Simulation summary

Calculations on the (201) face of ScNiCu2 in Pmmn (treated as non-magnetic) with r2SCAN yield a surface energy of 1.62 J/m².

With r2SCAN, we obtain for NaLa(CN2)2 in I422 a volume of 12.8 Å³ per atom.

With r2SCAN, we obtain for K2Ir3Ge2As in Cmcm a net magnetic moment of 0.00 μB per atom.

With r2SCAN, we obtain for Zr2AgZn in Fm-3m a bulk modulus of 111 GPa.

With r2SCAN, we obtain for Sc8Al5N4 in P63/m a density of 3.41 g/cm³, a cohesive energy of 5.26 eV/atom and a states at Fermi level of 0.408 per eV per atom.

Calculations on interstitial H in vaterite-type YBO3 in C2/c with derived from HSE06, and from the study of a defect (r2SCAN, against HSE06's band edges) yield a formation energy of H⁺ at hydrogen's donor level of 2.31 eV.

With r2SCAN, we obtain for AgGeF5 in C2/c a bulk modulus of 38 GPa.

Calculations on Ca3Ni2Ge2Se3 in I4/mmm with r2SCAN+rVV10 yield a net magnetic moment of 0.00 μB per atom.

With r2SCAN, we obtain for Sr2MgSb2 in Cmc21 a formation energy of -1.13 eV per atom.

Calculations on DyCo2Ga in Pmma with r2SCAN (remark: 4f moments left out; the magnetic order is undecided) yield a largest atomic moment of 1.88 μB, a magnetisation of 0.00 T, a size of the spin polarisation at Fermi level of 0.00 % and a lead of parallel spins over the best other order of -2 meV per magnetic atom.

With r2SCAN+rVV10, we obtain for the (211) face of Nb3Al2C in P4132 a work function of 3.85 eV.

Calculations on TlGa11As12 in P3m1 with r2SCAN yield a density of 5.55 g/cm³, an energy above competing phases of 19 meV/atom and a cohesive energy of 3.22 eV/atom.